Calculated properties

gaseous BMe2(NMe3), name: dimethyl(trimethylamine)boron | binary-encounter-Bethe (BEB) theory on G0W0 levels//ωB97X-D3(BJ) (remark: this method missed its lab check) | maximum total ionisation cross section by electron impact 21.4 Å²
gaseous CuF(vtms), name: fluoro(vinyltrimethylsilane)copper | binary-encounter-Bethe (BEB) theory on G0W0 levels//ωB97X-D3(BJ) (remark: not checked against measurements) | maximum total ionisation cross section by electron impact 21.4 Å² | electron energy at which the ionization cross section peaks 87 eV
gaseous Zr(NMe2)2(OH), name: bis(dimethylamido)(hydroxo)zirconium | binary-encounter-Bethe (BEB) theory on G0W0 levels//ωB97X-D3(BJ) (remark: not checked against measurements) | maximum total ionisation cross section by electron impact 25.6 Å² | electron energy at which the ionization cross section peaks 72 eV
gaseous Si(vinyl)F, name: fluoro(vinyl)silicon | binary-encounter-Bethe (BEB) theory on G0W0 levels//ωB97X-D3(BJ) (remark: this method missed its lab check) | maximum total ionisation cross section by electron impact 9.35 Å²
gaseous TiOI, name: iodooxotitanium | binary-encounter-Bethe (BEB) theory on G0W0 levels//ωB97X-D3(BJ) (remark: not checked against measurements) | maximum total ionisation cross section by electron impact 11.2 Å² | electron energy at which the ionization cross section peaks 64 eV
gaseous BHMe2, name: dimethylborane | binary-encounter-Bethe (BEB) theory on G0W0 levels//ωB97X-D3(BJ) (remark: this method missed its lab check) | maximum total ionisation cross section by electron impact 8.82 Å²
gaseous GeCl3I, name: trichloroiodogermane | binary-encounter-Bethe (BEB) theory on Hartree-Fock orbitals with an ωB97M-V threshold (remark: this method missed its lab check) | maximum total ionisation cross section by electron impact 16.5 Å²
gaseous YCl3(thf), name: trichloro(tetrahydrofuran)yttrium | binary-encounter-Bethe (BEB) theory on Hartree-Fock orbitals with an ωB97M-V threshold (remark: not checked against measurements) | maximum total ionisation cross section by electron impact 23.5 Å² | electron energy at which the ionization cross section peaks 76 eV